Q: What does PBE give for triclinic Al₄O₃(AsO₄)₂ in P1̄?
A: The B0 is 136 GPa.